DFT results

We ran RPBE on rescaled r2SCAN geometries on Ar migration by the interstitial mechanism in WN (Pm-3m) (at rest Ar takes a site of N and pushes that atom out) (remark: not checked against measurements; the lowest interstitial has a host atom off its site, which may take a high barrier to reach; in the undisturbed crystal it would dissolve less, bind to vacancies much more strongly and perhaps move faster; the small cell strains the interstitial, raising its energy; a lower path may have been missed; reaching this path from the most stable site may cost more) and found that its migration barrier for 3D diffusion without ZPE correction is 3.31 eV and its energy barrier to diffusion in 3D with zero-point vibrational energy from r2SCAN is 3.32 eV. We ran LAK with a full core hole on r2SCAN geometries on an O atom (neighbours Zn at 1.96 Å (which has 4 O), In at 2.07 Å (5 O), In at 2.16 Å (5 O), In at 2.37 Å (6 O)) in amorphous In-Ga-Zn-O (In:Ga:Zn = 2:1:3) (non-defective cell, melt-quench realization 6, spectrum broadened by 1 eV, photon energies calibrated using the experimental ZnO peak) (remark: not checked against measurements; a learned potential made the glass) and found that its O K-edge σ_abs at peak 1 of 4 is 0.80 Mb, its peak absorption cross section at the oxygen K edge (2nd peak out of 4) is 0.68 Mb, its σ_peak (O K-edge XAS, peak 3 of 4) is 0.79 Mb and its O K-edge NEXAFS peak height (absolute cross section, 4th of 4 peaks) is 0.38 Mb.